Computed values

NiPbH6 [R-3m, no. 166] / PET-OMat-S (machine-learned potential) / formation energy from the elements 0.21 eV atom⁻¹
MoCr3Al2C2 [P3m1, no. 156] / r²SCAN / formation energy from the elements -0.11 eV atom⁻¹
Nb4Au3 [P6/mmm] / PET-MAD-S 1.6 (machine-learned potential) / formation energy from the elements 0.00 eV atom⁻¹
W2Mo2S5Te3 [P3m1] / rev-vdW-DF2 / formation energy from the elements -0.63 eV atom⁻¹
La2Pd4GeSb3 [P-4m2, no. 115] / SevenNet-0 (machine-learned potential) / formation energy from the elements -0.90 eV atom⁻¹
SrScIr2Ga2 [P-3m1, no. 164] / optB88-vdW / formation energy from the elements -0.76 eV atom⁻¹
Al2TeSe [P-3m1, no. 164] / vdW-DF-cx / formation energy from the elements -0.53 eV atom⁻¹
BaCaCu8Sb4 [C2/m, no. 12] / r²SCAN-L (remark: doubtful: it includes the strain energy of another functional's geometry) / formation energy from the elements -0.24 eV atom⁻¹